compound  case  theory  remark  log10 of the equilibrium fractional coverage by the intact molecule at 250 °C, ignoring reactions
bare amorphous HfO2 surface  tetrakis(dimethylamido)hafnium adsorbed on a full inhibitor layer of aniline (bound by aniline → C6H6N* + H*; 1.7 per nm²), less one molecule per cell,, 1.19 nm² slab cell, gas phase at 10 Pa  transition-state theory on HSE06-D3(BJ)//r2SCAN+rVV10  not checked against measurements; one patch of a glass that a learned potential made; the reference layer relaxed to a lower form; with estimated vibrations  0.0